Calculated properties

orthorhombic ZnCd3Se4 [Pmc21, #26]; PBE+D3 (remark: doubtful: it includes the strain energy of another functional's geometry); energy relative to the P21 order -0.557 meV/atom